Co3Ni7 [C2/m], (010) surface, ending in Co3Ni7 over Co3Ni7 by r2SCAN meta-GGA -> work function Φ 4.8 eV